{"formula": "MgAg2SnSe4", "sg": "#121", "case": "(110) plane strained biaxially by +0.75%", "xc": "hybrid DFT (HSE06)", "(110) out-of-plane strain [%]": -0.694}
{"formula": "HfZrPt12In2", "sg": "#139", "case": "(110) plane strained biaxially by +3%", "xc": "DFT (r2SCAN)", "(110) out-of-plane strain [%]": -3.592}